Calculated properties

monoclinic KRbAl2S4 (Pm, monoclinic)
functional: WC
remark: doubtful: the cell and its end members may not have kept one structure
energy of mixing from RbAlS2 and KAlS2 in the Ama2 structure: 0.514 meV/atom